compound	space group	system	method	remark	result
α-Al2O3	R-3c, no. 167	La_Al–C_Al, charge -2, spin 1/2, about C1 symmetry, nucleus: O with 3 Al at 1.77 to 1.83 Å, 2.43 Å from the atom with the most spin	PBEsol on HSE06 geometries	-	a_iso(¹⁷O) -50.7 MHz; ¹⁷O dipolar hyperfine coupling T (A∥ = a_iso + 2T) -10.8 MHz; oxygen-17 quadrupole coupling constant (QCC) 3.11 MHz; Voronoi spin population of the atom 0.070 electrons
monoclinic HfO2	P2_1/c, no. 14	H_i–Nb_Hf, minimum-energy configuration at every charge state	HSE06 hybrid DFT	not checked against measurements	lowest principal value of the force dipole tensor at defect charge q = 0 (positive when it dilates the crystal) -4.8 eV; intermediate principal elastic dipole component, charge 0 (sign convention: positive = expansive) -1.7 eV; elastic dipole tensor, max. principal value (q = 0, > 0 for expansion) 0.6 eV
HfZrO4	P2_1, no. 4	point defect Pt_Zr, atomically ordered alloy	HSE06 hybrid DFT	-	r_min(Pt–O), charge state q = +3 1.90 Å; platinum displacement from the lattice site in the +3 charge state 0.33 Å; r_min(Pt–O), charge state q = +1 1.91 Å; platinum displacement from the lattice site in the +1 charge state 0.36 Å; r_min(Pt–O), charge state q = 0 1.99 Å; platinum displacement from the lattice site in the 0 charge state 0.36 Å
reaction TiCpCl3* → Ti(cyclo[CCHCHCHCH])Cl3* + H* on Si-terminated C54-TiSi2(111) precovered with 5.1 I per nm²	-	surface cell area 1.36 nm²	harmonic transition-state theory on optB88-vdW//rev-vdW-DF2	the same calculation in rev-vdW-DF2 missed its lab check on clean surfaces' barriers; the barrier may be too high, as the path starts above the reactants' lowest state; the surface itself rearranges; the layer rearranges into a higher form than its reference, and a lower one may exist; may be too fast, as any rise to the separated fragments isn't counted	log10 of the forward rate constant in s⁻¹ at 200 °C -4.5; log10 of the forward rate constant in s⁻¹ at 300 °C -1.6; log10 of the forward rate constant in s⁻¹ at 400 °C 0.4; log10 of the reactive sticking coefficient at 300 °C, neglecting site blocking by the layer -12.7
fluorinated anatase TiO2(101), with 5.2 terminal F and 5.2 bridging F per nm²	-	recoil ejection of F from the surface, topmost F, bonded to 1 surface Ti atom, initial velocity along the outward normal, 1.16 nm² supercell, T = 0 K	PBEsol on r2SCAN geometries	not checked against measurements	unrelaxed removal energy of neutral F (all atoms fixed) 5.87 eV
4H-SiC (P63mc) at a substitutional Bi doping level of 3.8×10²⁰/cm³ (0.781% of C lattice sites)	-	periodic array of neutral dopants, site beside 4 Si (hexagonal), at the undoped r2SCAN lattice, a competing form, moved to the site beside 4 Si (quasi-cubic), site symmetry 3m	r2SCAN meta-GGA	not checked against measurements	energy above the ground-state defect configuration with 3m site symmetry 0.03 eV; ⟨dNN⟩ around Bi 2.356 Å; length of the shortest bond to bismuth 2.356 Å; longest first-neighbour distance around the bismuth atom 2.357 Å; distance of Bi from the ideal lattice position 0.05 Å; supercell magnetic moment per dopant atom 0.24 Bohr magnetons
ZnO (P63mc) with P on 1.39% of the Zn sites (5.9×10²⁰ cm⁻³)	-	periodic array of neutral dopants, at the undoped r2SCAN lattice, site symmetry 3m, no spin-orbit coupling	TASK on r2SCAN geometries	not checked against measurements	doping shift ΔEv of the lowest-energy component of the split VB edge -0.319 eV; VBM spectral weight (lowest split component) 19 %; valence band edge shift due to doping (second split component from the bottom) 0.120 eV; spectral weight of the second-lowest VBM-derived level 68 %
SiC	F-43m	interstitial H at the Si core of the 90° Shockley partial, Burgers vector 1/6⟨112⟩, line along ⟨110⟩, glide plane (111), core structure: glide set, with the double-period reconstruction, one defect per 12.3 Å of line	dielectric-dependent r2SCAN hybrid on r2SCAN geometries	the same calculation in r2SCAN missed its lab check in Si	dislocation binding energy of the defect with charge +1, positive if attractive 1.49 eV
elementary step SiH2Cl2* → SiH2Cl* + Cl* on the F-precovered (5.1 per nm²) Si-terminated PtSi(011) surface, axes b < a < c	-	surface cell area 1.58 nm²	harmonic transition-state theory on rev-vdW-DF2	this method missed its lab check on clean surfaces' barriers	log10 of the forward rate constant in s⁻¹ at 200 °C -7.3; log10 of the forward rate constant in s⁻¹ at 300 °C -4.0; log10 of the forward rate constant in s⁻¹ at 400 °C -1.7; log10 of the reactive sticking coefficient at 300 °C, neglecting site blocking by the layer -17.3
reaction Al(N(CH3)2)(Me-amd)* → Al(N(CH3)2)* + Me-amd* on Al-terminated NiAl(100)	-	Me-amd: N,N'-dimethylacetamidinate	harmonic transition-state theory on optB88-vdW//rev-vdW-DF2	the same calculation in rev-vdW-DF2 missed its lab check on barriers	log10 of the forward rate constant in s⁻¹ at 200 °C 9.2; log10 of the forward rate constant in s⁻¹ at 300 °C 10.3; log10 of the forward rate constant in s⁻¹ at 400 °C 11.0; log10 kb (s⁻¹ per site, unit coverages) at 300 °C 6.9
Mo2C	Pbcn	F trapped at a vacancy of Mo, F next to 3 Mo and 1 C	r2SCAN meta-GGA	not checked against measurements	binding energy of interstitial fluorine to the vacancy excluding ZPE (positive for attraction) 2.31 eV; vacancy trapping energy of interstitial fluorine with zero-point correction (positive when trapping is favorable) 2.31 eV
hydroxylated monoclinic ZrO2(-111) surface (4.5 bridging OH/nm²)	-	C atom (bonded to H and 2 C; one of 2 alike) of intact adsorbed pyrrole, surface coverage 0.75 nm⁻²	PBEsol ΔSCF on r2SCAN+rVV10 geometries	its lab check passed, but had no case like this	C 1s binding energy (referenced to the vacuum level of the adsorbate-free surface, calibrated to one measured line) 289.17 eV